r2SCAN gives orthorhombic Hf2Zr3Cu3 in Immm, orthorhombic a nearest neighbours (Hf–Cu) of 2.73 Å and a nearest neighbours (Zr–Cu) of 2.74 Å. r2SCAN predicts that Sr3In2Sn3 in Cmcm has a nearest neighbours (In–Sn) of 2.98 Å and a nearest neighbours (Sr–Sn) of 3.36 Å. r2SCAN gives cubic ZrFeCo4 in F-43m, cubic a nearest neighbours (Co–Co) of 2.38 Å, a nearest neighbours (Fe–Co) of 2.79 Å and a nearest neighbours (Zr–Co) of 2.79 Å. r2SCAN+U gives trigonal CrVWO6 in P-31c, trigonal a nearest neighbours (W–O) of 1.92 Å, a nearest neighbours (Cr–O) of 1.98 Å and a nearest neighbours (V–O) of 2.04 Å. r2SCAN+rVV10 predicts that trigonal TlTaO3 in P-31c, trigonal has a nearest neighbours (Ta–O) of 1.99 Å and a nearest neighbours (Tl–O) of 2.57 Å. r2SCAN+U+rVV10 gives monoclinic ordered K0.5Li0.5CoCl3 in C2/c, monoclinic a nearest neighbours (Co–Cl) of 2.26 Å, a nearest neighbours (Li–Cl) of 2.37 Å and a nearest neighbours (K–Cl) of 3.11 Å. r2SCAN gives hexagonal PuPdPb in P63/mmc, hexagonal a nearest neighbours (Pd–Pb) of 2.89 Å and a nearest neighbours (Pu–Pu) of 3.10 Å. r2SCAN gives hexagonal ScIrIn in P-62m, hexagonal a nearest neighbours (Ir–In) of 2.71 Å and a nearest neighbours (Sc–Ir) of 2.88 Å. r2SCAN gives trigonal ordered Cs0.5RbK0.5TeO3 in P321, trigonal a nearest neighbours (Te–O) of 1.86 Å, a nearest neighbours (K–O) of 2.72 Å, a nearest neighbours (Rb–O) of 2.98 Å and a nearest neighbours (Cs–O) of 3.11 Å. r2SCAN gives orthorhombic ordered LiGe0.5Si0.5S2 in Pmn21, orthorhombic a nearest neighbours (Si–S) of 2.11 Å, a nearest neighbours (Ge–S) of 2.38 Å and a nearest neighbours (Li–S) of 2.46 Å. r2SCAN+rVV10 predicts that trigonal RbNaNbCl6 in P-31c, trigonal has a nearest neighbours (Nb–Cl) of 2.43 Å, a nearest neighbours (Na–Cl) of 2.76 Å and a nearest neighbours (Rb–Cl) of 3.23 Å. r2SCAN gives monoclinic Sc6InP2S3 in C2/m, monoclinic a nearest neighbours (Sc–S) of 2.55 Å, a nearest neighbours (Sc–P) of 2.61 Å and a nearest neighbours (Sc–In) of 2.80 Å. r2SCAN predicts that monoclinic KAgAlF6 in C2, monoclinic has a nearest neighbours (Al–F) of 1.76 Å, a nearest neighbours (Ag–F) of 2.13 Å and a nearest neighbours (K–F) of 2.61 Å. r2SCAN+rVV10 predicts that orthorhombic Rb2EuBr5 in Pnma, orthorhombic has a nearest neighbours (Eu–Br) of 2.88 Å and a nearest neighbours (Rb–Br) of 3.38 Å. r2SCAN predicts that tetragonal Cu15Zn4Ge in P4/mmm, tetragonal has a nearest neighbours (Cu–Cu) of 2.56 Å, a nearest neighbours (Cu–Zn) of 2.56 Å and a nearest neighbours (Cu–Ge) of 2.58 Å. r2SCAN+rVV10 gives spinel Yb2MnSe4 a nearest neighbours (Mn–Se) of 2.52 Å and a nearest neighbours (Yb–Se) of 2.82 Å.